Calculated properties

hexagonal chromium disilicide (0001) surface, 10.6 Å thick / PBE (remark: doubtful) / surface energy σ: 1.90 J/m2
AgTlTe (010) surface (#62), 9.7 Å thick / r2SCAN / surface energy σ: 0.28 J/m2
ordered MgS₀.₅Se₀.₅ (112̄0) surface (#166), 5.6 Å thick / r2SCAN (remark: doubtful: it includes the strain energy of another functional's geometry) / surface energy σ: 1.04 J/m2
HfSnO₄ (100) surface (#65), 10.3 Å thick / PBE / surface energy σ: 0.96 J/m2
Co₂GeS₂Se (001) surface (#4), 16.6 Å thick / MACE-MPA-0 (machine-learned potential) / surface energy σ: 0.70 J/m2
C1b MnPtSb (110) surface, 6.6 Å thick / PBE / surface energy σ: 1.00 J/m2
delta′-dititanium nitride (100) surface (#141), 6.2 Å thick / PET-MAD-S 1.6 (machine-learned potential) / surface energy σ: 2.17 J/m2
nickel trialuminide (112̄0) surface (#166), 8.4 Å thick / vdW-DF-cx (remark: doubtful: it includes the strain energy of another functional's geometry) / surface energy σ: 1.58 J/m2
vacancy-ordered double perovskite cesium tin(IV) chloride (110) surface, 3.7 Å thick / PBEsol+D3(BJ) (remark: doubtful: it includes the strain energy of another functional's geometry) / surface energy σ: 0.27 J/m2
hcp Co (P63/mmc), (0001) surface, 10.1 Å film / LDA (VWN) (remark: doubtful: it includes the strain energy of another functional's geometry) / surface energy σ: 2.76 J/m2 [measured: Co (β (HCP), P63/mmc): mean surface energy = 2.1 J/m²]
ordered ZnS₀.₅Se₀.₅ (112̄0) surface (#156), 3.9 Å thick / PBEsol / surface energy σ: 0.34 J/m2
ferric titanate (001) surface (#63), 10.1 Å thick / MACE-MPA-0 (machine-learned potential) (remark: not the ground state) / surface energy σ: 0.94 J/m2
RuRhAl₂ (110) surface (#123), 10.6 Å thick / PBE / surface energy σ: 2.14 J/m2
L12-ordered PtFe₃ (111) surface, 4.3 Å thick / MACE-MPA-0 (machine-learned potential) / surface energy σ: 1.79 J/m2
ordered PbSe₀.₂Te₀.₈ (112̄0) surface (#166), 4.5 Å thick / PBEsol / surface energy σ: 0.26 J/m2
Heusler MnAu₂Al (110) surface, 9.0 Å thick / LDA (remark: doubtful: it includes the strain energy of another functional's geometry) / surface energy σ: 1.63 J/m2
alumotantite (aluminum tantalate), (010) surface plane, 16.9 Å thick / r2SCAN / surface energy σ: 1.46 J/m2
Cu₂SnBi (112̄0) surface (#187), 6.4 Å thick / optB88-vdW / surface energy σ: 0.86 J/m2
copper chromium diselenide (112̄0) surface (#160), 7.4 Å thick / vdW-DF2 (remark: doubtful: it includes the strain energy of another functional's geometry) / surface energy σ: 0.45 J/m2
rutile-type silica (110) surface, 6.0 Å thick / MACE-MPA-0+D3(BJ) (machine-learned potential) / surface energy σ: 1.22 J/m2 [measured: SiO2 (amorphous): mean surface energy = 0.259 J/m² (296 K, surface in air, HF solution calorimetry)]
rock-salt MnO (Fm-3m), (001) surface, 13.3 Å film / PBE (remark: not the ground state) / surface energy σ: 0.51 J/m2
orthorhombic lanthanum indate (001) surface, 8.7 Å thick / PBE / surface energy σ: 1.01 J/m2
RuPdGeSi (100) surface (#4), 9.6 Å thick / PET-MAD-S 1.6 (machine-learned potential) / surface energy σ: 1.53 J/m2
fluorite-type AuGa₂ (110) surface, 4.4 Å thick / PBE / surface energy σ: 0.66 J/m2